Simulation summary

Calculations on CaSn2As in No. 123 with LAK (remark: doubtful) yield a Fermi-surface average of vF of 8.444 10⁵ m/s.

With HSE06, we obtain for TiZrSn2Sb2 in P4mm a ΔEf of -0.42 eV atom⁻¹.

With PBEsol, we obtain for Sn2S3Se in No. 46 ((001)-plane biaxial strain: -1%) a volume per atom of 23.6 Å3/atom.

With SCAN+rVV10, we obtain for Li2YGaTe4 in No. 82 a CBM effective mass of 0.57 mₑ.

With PET-OMat-S (machine-learned potential), we obtain for Hf2N2Se in P63/mmc (remark: without LO-TO splitting) a highest Γ-point phonon frequency of 641 1/cm.

Calculations on MgCeSn in No. 139 (+3% equibiaxial strain in (100), other strain components zero) with r2SCAN yield a calculated band gap Eg of 0.00 eV.

With r2SCAN+SOC, we obtain for TaPd2Cu in No. 139 a volume per atom of 14.5 Å3/atom.

Calculations on Cu4Al in No. 12 with r2SCAN yield a bulk resistivity at room temperature of 3.9 μΩ-cm.